First-principles data

With PBEsol on HSE06 geometries, we obtain for Ga_In–N_O in bixbyite In2O3 (charge +2, spin 1/2, on the In site with 6 O at a mean 2.19 Å, about C1 symmetry, nucleus: In with 6 O at 2.10 to 2.26 Å, 3.15 Å from the atom with the most spin) an indium-115 quadrupole coupling constant eQV_zz/h of 186 MHz and a spin density integrated over the atom's Voronoi cell of 0.007 electrons.